Calculated properties

| formula | method | remark | max. N-H bond length (adsorbate) [Å] |
|---|---|---|---|
| Mo(NH₂)I₃ on Mo/N-terminated β-Mo₂N(001) | rev-vdW-DF2 | the program warned about an electronic state; close to its periodic image, so may depend on the cell's size; some starts fell apart, so it may be short-lived | 1.03 |
| Ta(NH₂)F₅(ads) on nitrogen-terminated ε-TaN(101̄1) | rev-vdW-DF2 | a bond is so stretched that an adsorbate may be little more than its pieces; some starts fell apart, so it may be short-lived | 1.03 |